First-principles data

formula  symmetry  system  theory  remark  result
clean (110) facet of W  -  reaction Mo(MeCp)(CO)2(NO) → Mo(MeCp)(CO)(NO)* + CO* (Mo(MeCp)(CO)2(NO) = dicarbonyl(methylcyclopentadienyl)(nitrosyl)molybdenum) at a full inhibitor layer of butanethiol (bound by BuSH → C4H9* + S* + ½ H2; 2.7 per nm²), cell footprint 1.48 nm², gas pressure set to 10 Pa  transition-state theory on rev-vdW-DF2//r²SCAN+rVV10  not checked against measurements; from a constrained structure, not a true saddle; the inhibitors move aside, over an unknown barrier; the top may be a constrained point on the way into the layer; with estimated vibrations  base-10 logarithm of the unimolecular rate constant from the adsorbed state in s⁻¹ at 250 °C -0.8
splitting of CHCHCHCHCH* into co-products CHCHCH* and C2H2* on the (111) face of copper  -  -  RPBE//rev-vdW-DF2  not checked against measurements  ΔE_r (each adsorbed species calculated separately) 0.81 eV
the reaction 3 RhCp(CO)2(g) + 8 SiH2I2(g) → Rh3Si4(s) + 3 CpH(g) + 4 SiI4(g) + 6 CO(g) + 13/2 H2(g)  -  -  RPBE//rev-vdW-DF2  this method missed its lab check, putting depositions too far uphill  electronic contribution to the reaction energy -0.26 eV; ΔG at 200 °C with each gas at 1 bar -4.93 eV; ΔG at 300 °C with each gas at 1 bar -5.83 eV; ΔG at 400 °C with each gas at 1 bar -6.73 eV
indium zinc oxide (amorphous, 1 In per 2 Zn)  -  In atom (with a share of the trapped electrons; neighbours O at 2.14, 2.16, 2.21 and 2.21 Å; H at 2.37 Å; nearest metal In at 3.00 Å; 2.37 Å from the defect) at an O vacancy holding one H (charge -1; as H on metal; the missing O was bonded to 2 In and 2 Zn; nearest metals Zn at 1.9 Å, Zn at 2.0 Å, In at 2.2 Å, In at 2.4 Å and Zn at 3.3 Å)  r²SCAN  a learned potential made the glass; it may ionize in a larger cell; metals trap two of the electrons, and in HSE06 such forms are almost never as stable as charge +1  change in atomic-sphere s occupancy Δn_s (same atom, with the defect minus without) 0.06
SiCl4 adsorbed on bare NiSi(010), in the setting Pnma, whose b is the shortest axis  -  coverage 0.89 per nm², intact  r²SCAN+rVV10  not checked against measurements; the thin slab distorts; the surface is metastable, as it has a lower form; at best metastable, as a reacted form is lower in r2SCAN+rVV10  adsorbate binding energy E_b (more negative = stronger binding) -1.40 eV
a-InGaZnO (In:Ga:Zn = 5:1:6)  -  O atom (bonded to 4 In; 2.61 Å from the defect) at an O vacancy holding two H (charge 0; as two H on metals; the missing O was bonded to 3 In; nearest metals In at 2.0 Å, In at 2.4 Å, In at 2.5 Å, In at 2.6 Å and In at 3.1 Å)  r²SCAN  not checked against measurements; a learned potential made the glass; includes a lasting rearrangement of the glass; with the core hole its sign may differ  initial-state oxygen 1s core-electron binding energy minus its mean value in the film without defects 0.15 eV; O 1s binding energy shift in the initial-state approximation, relative to the same atom without the defect 0.14 eV
acid-promoted hydrolysis of the Si–C linkage in Si(CH2SiH3)2F–CH2SiH3 (model compound for SiC or SiCO) with aqueous H3O⁺  -  with 3 extra water molecules treated explicitly, 1 mol L⁻¹ etchant, direct pathway involving no adduct  ωB97M-V/SMD//B3LYP-D4  this method missed its lab check; no saddle was found, so a constrained structure stands in for it; probably too high, as the hydronium must stay beside the bond  electronic energy of the second transition state relative to the separated reactants (Si-O forms, Si-C breaks and H transfer) 107.4 kJ/mol
6.25 cat% Sr-doped polar orthorhombic HfO2 (Pca21) with charge-compensating vacancies on 3.12% of the oxygen sites and dopants sequentially filling neighboring cation layers perpendicular to the c axis  -  unstressed Hf30Sr2O62 supercell, single-domain, long axis labelled 1, positive 3 along the polarization relative to the fluorite parent phase  HSE06  not checked against measurements  d33 -0.8 pm/V; d31 -2.1 pm/V; d32 -4.0 pm/V; d15 -3.5 pm/V; d24 5.3 pm/V; d33,f piezo coefficient of a clamped thin film (c-axis direction) -2.63 pm/V
gaseous ZnMe(SiCl3)  -  name: methyl(trichlorosilyl)zinc  ωB97M-V//ωB97X-D3(BJ)  -  rms radius of the added electron's orbital at the anion equilibrium geometry 2.4 Å
bond scission in SiH3Cl* yielding SiH2Cl* + H* on hexagonal MoSi2(10-11) terminated by Si atoms  -  -  harmonic transition-state theory on optB88-vdW//rev-vdW-DF2  the same calculation in rev-vdW-DF2 missed its lab check on barriers; the saddle is mainly another motion than the bond's breaking; further bonds break past the saddle  log₁₀ of the forward rate constant k_f (s⁻¹) at 200 °C 9.3; log₁₀ of the forward rate constant k_f (s⁻¹) at 300 °C 9.8; log₁₀ of the forward rate constant k_f (s⁻¹) at 400 °C 10.1; log10 of the reactive sticking coefficient at 300 °C -1.9
β-Si3N4(0001) surface terminated with 6.0 NH2 and 6.0 NH per nm²  -  band of the N-H stretch of hydrogen-bonded NH bonded to Hf and Si (one mode per cell) at the reacting site after the step N-H* + HfCp(NMe2)3 → N-Hf(C5H5)(NMe2)2* + HNMe2, 1.5 nm² per periodic cell  r²SCAN+rVV10  not checked against measurements; the product may have lower forms  IR band intensity per simulation cell (electric field along the surface normal) 42 km/mol
polar dissociation of an isolated AlCl(SH) molecule to Al(SH)⁺ and Cl⁻ by electron impact  -  -  PBE0-D3(BJ)//ωB97X-D3(BJ)  not checked against measurements  0 K thermochemical limit for the reaction 8.35 eV
polar o-HfO2 co-doped on the cation sublattice with Al (6.25%) and Nb (6.25%)  -  (001) film, 0% epitaxial strain, one Hf28Al2Nb2O64 SQS supercell  PBEsol  not checked against measurements  lattice parameter a 5.230 Å; unit-cell dimension along the b axis 4.980 Å; c-axis lattice parameter 5.020 Å
post-reaction complex for the gas-phase ligand metathesis B(CH3)3 + AlH3 → BH(CH3)2 + AlH2(CH3)  -  singlet spin state  ωB97M-V//ωB97X-D3(BJ)  not checked against measurements  ΔH(298 K) relative to separated reactants -107.1 kJ mol⁻¹
gallium zinc oxide (amorphous, 1 Ga per 1 Zn)  -  H atom (neighbours Ga at 1.73 Å (which has 3 O), Zn at 1.84 Å (3 O); nearest O at 2.63 and 2.65 Å) at an O vacancy holding one H (charge 0; as H on metal; the missing O was bonded to 2 Ga and 2 Zn; nearest metals Ga at 1.6 Å, Ga at 1.7 Å, Zn at 2.1 Å, Zn at 2.4 Å and Zn at 2.9 Å)  LAK on r²SCAN geometries  not checked against measurements; a learned potential made the glass; this form is never the stable one in HSE06  ¹H a_iso 250 MHz; weakest principal hyperfine coupling to the hydrogen-1 nucleus 247 MHz; A_mid(¹H) (hyperfine principal value of intermediate magnitude) 250 MHz; ¹H HFCC (largest-magnitude principal component) 254 MHz
V_Sn in free-standing single-layer SnS, puckered structure  -  -  r²SCAN+rVV10+SOC  such values missed their lab check  (2−/0) defect level above the top of the valence band 0.83 eV; (2−/0) defect level below the bottom of the conduction band 0.96 eV; CTL (0/-2) w.r.t. vacuum -4.13 eV
monoclinic Ga2O3  -  Pd_i migration, path: the lowest for long-range travel along one line, charge 0  r²SCAN  not checked against measurements  lowest principal value of the elastic dipole difference, saddle point minus orientation-averaged ground state (positive = expansive) -2.2 eV; middle eigenvalue of ΔP = P_saddle − ⟨P_ground state⟩, with ⟨ ⟩ the average over orientations (positive for lattice expansion) -2.2 eV; maximum eigenvalue of the elastic dipole difference P_saddle − ⟨P_gs⟩, with ⟨ ⟩ the average over orientations (positive = expansive) 0.6 eV
B1-phase GaN with Sc occupying 37.5% of cation sites  -  σ = 0, single SQS configuration, Ga30Sc18N48  PBEsol  the same calculation in r2SCAN+rVV10 missed its lab check  energy difference from the wurtzite phase, E − E_wurtzite 275.7 meV per formula unit
In3Pd2  No. 164  -  PBEsol  not checked against measurements  total EPC strength λ 0.241; electron–phonon transport coupling parameter λ_tr for current along a 0.255; c-axis transport electron–phonon coupling constant 0.241; ω_log 11.3 meV
InGaZnO4 quenched into the amorphous state at 270 K ps⁻¹  -  Zn atom (neighbours O at 1.88, 1.95 and 1.97 Å; nearest metal Ga at 2.98 Å; 1.95 Å from the defect) at an O vacancy (charge +1; the missing O was bonded to 2 In and 1 Zn; nearest metals Zn at 1.9 Å, In at 2.2 Å, In at 2.5 Å, Zn at 2.8 Å and Zn at 3.1 Å)  LAK on r²SCAN geometries  not checked against measurements; a learned potential made the glass; the isotropic part lacks core polarization; this form is never the stable one in HSE06  isotropic value of the ⁶⁷Zn hyperfine A tensor 113 MHz; ⁶⁷Zn hyperfine tensor eigenvalue closest to zero 105 MHz; principal ⁶⁷Zn HFCC (middle in magnitude) 106 MHz; largest-magnitude ⁶⁷Zn A-tensor principal component 127 MHz
Al  Fm-3m  Ga on Al's site at the intrinsic stacking fault on (111)  r²SCAN (VASP)  not checked against measurements  E_seg at the site nearest the fault plane, negative for binding -0.030 eV
(110) slab in vacuum with 7 cation layers cleaved from bulk rock-salt GaN (space group Fm-3m)  -  without adsorbed species  r²SCAN on r²SCAN+rVV10 geometries  not checked against measurements  energy of the crystal that it was cut from relative to the bulk wurtzite (P63mc) phase 929.5 meV per cation
elementary step CH2C(C)C(CH2)CH2* + * → CH2C(C)C(CH)CH2* + H* on Ru(10-15)  -  -  optB88-vdW//rev-vdW-DF2  the same calculation in rev-vdW-DF2 missed its lab check  forward activation barrier from the adsorbed reactant 1.00 eV
two-atom system of uncharged Be and S in free space  -  energy: CM frame, scattering: classical, potential: repulsive part, state: lowest found  scalar-relativistic CCSD(T)  not checked against measurements  transport cross section at 100 eV 1.68 Å²; transport cross section at 300 eV 0.792 Å²; transport cross section at 1000 eV 0.312 Å²; transport cross section at 3000 eV 0.104 Å²
SiCl4 on dehydrated amorphous SiO2 with strained, exposed Si and 1.4 free OH/nm²  -  non-dissociative adsorption, θ = 0.69 nm⁻²  CCSD(T)-corrected RPA+rSE//r²SCAN+rVV10  not checked against measurements; the cluster correction is less sure than usual; one small patch, and a learned potential made the glass; the surface is metastable, as it has a lower form; at best metastable, as a reacted form is lower in r2SCAN+rVV10  adsorbate binding energy E_b (more negative = stronger binding) -0.47 eV
2H-MoS2  P63/mmc  K on Mo's site  HSE06  not converged with the cell's size; a lower state may be missing  emission FWHM at 300 K for electron capture in charge state -1 0.24 eV
single Zn impurity in organosilicate low-k glass (SiCOH) with one methyl group for each three Si  -  charge q = 0, average of all cells  HSE06 on r²SCAN geometries  not checked against measurements; the glass is a bond-switching model  migration energy barrier to a distance of 10 Å, referenced to the lowest site 0.73 eV
gaseous [V(NCO)4]2  -  -  PBE0-D3(BJ)  a ground state's spin is unsure  open-shell broken-symmetry singlet energy relative to the triplet 0.5 kJ mol⁻¹
gaseous Mn(CO)4  -  name: tetracarbonylmanganese  B2GP-PLYP-D3(BJ)//ωB97X-D3(BJ)  this method's mean absolute error is over its lab check's limit; a ground state's spin is unsure; spin-contaminated  adiabatic ionization energy (AIE) 7.74 eV
splitting of SiCl2OCH(CH3)2* into CH3CH(CH3)O* and SiCl2* on the C54-TiSi2(111) surface with silicon as the outermost layer  -  -  RPBE//rev-vdW-DF2  -  forward activation barrier from the adsorbed reactant 0.55 eV
short-circuited Ru(0001)/Pca2_1-Hf0.5Zr0.5O2(111)/Ru(0001) heterostructure  -  6 cation planes thick, ordered alloy, hcp Ru strained to fit the film, abrupt single-domain model, polarization counted from cubic fluorite, with 1/2 O removed for each outermost cation at its top interface, at the bottom electrode  r²SCAN+rVV10  this method missed its lab check; includes any change in the interface's bonding  ΔΦ_B for electrons (P away from electrode − P toward electrode) -0.27 eV; change in electron Schottky barrier height on polarization reversal, scaled to a thick film (P away from minus toward the electrode) -0.26 eV; effective screening length -0.035 Å
B20 RhSi  P213  (001) top surface, current along [100], single crystal with fully diffuse surfaces  r²SCAN + a Boltzmann size-effect model  not checked against measurements; its bulk resistivity comes from a calculation that missed its lab check; leaves out conduction by topological surface states  film resistivity ρ at t = 5 nm, T = 295 K 146 μΩ cm; film resistivity ρ at t = 10 nm, T = 295 K 111 μΩ cm; film resistivity ρ at t = 20 nm, T = 295 K 88.9 μΩ cm